Calculated properties

Formula & Space group & Case & Functional & Minimum optical phonon frequency ω$_{min}$ at the Γ point (imaginary modes negative) [1/cm] \\
\hline
AlGaNP & P3m1 & +2.4% uniaxial strain along [11-20], other dimensions held & LDA & 111.6 \\